Calculated properties

slab of hexagonal wurtzite AlN(0001) in contact on both sides with the (0001) surface of short-circuited ruthenium electrodes, 8 cation planes thick, hcp Ru strained to fit the film, abrupt single-domain model, with 1/3 N added for each outermost cation at its top interface, at the top electrode | PBEsol with a finer k-mesh on r2SCAN+rVV10 geometries (remark: the same calculation in r2SCAN+rVV10 missed its lab check; includes any change in the interface's bonding) | switching-induced shift of the electron injection barrier (P away from minus toward the electrode) -0.49 eV
GaMe3 adsorbed on Ge(111), with one Cl on each top Ge atom, coverage 0.80 × 10¹⁴ cm⁻², molecular state | r2SCAN+rVV10 (remark: not checked against measurements) | adsorption energy, defined as E(adsorbate/surface) − E(surface) − E(free adsorbate) -0.37 eV
a shorted capacitor of polar (Pca21) Hf0.5Zr0.5O2 (001) between Ta-ended TaN(111) electrodes, 8 cation planes thick, ordered alloy, rock-salt TaN strained to fit the film, abrupt single-domain model, polarization counted from cubic fluorite, with 1/2 O removed and 1/2 F added for each outermost cation at its top interface, at the top electrode | LDA on r2SCAN+rVV10 geometries (remark: the same calculation in r2SCAN+rVV10 missed its lab check; an electrode reconstructed; includes any change in the interface's bonding) | switching-induced shift of the electron injection barrier (P away from minus toward the electrode) -0.32 eV
reaction Co(cyclo[C(CHCH3)CHCHCHCH])(EtCp)* → Co(EtCp)* + cyclo[C(CHCH3)CHCHCHCH]* on Si-terminated CoSi2(111) precovered with 16.1 Si per nm², supercell area of 1.49 nm² | optB88-vdW//rev-vdW-DF2 (remark: the same calculation in rev-vdW-DF2 missed its lab check on clean surfaces' barriers; DFT didn't follow the whole path) | activation energy from the adsorbed reactant 1.64 eV | activation barrier for the back reaction starting from separately adsorbed products 2.91 eV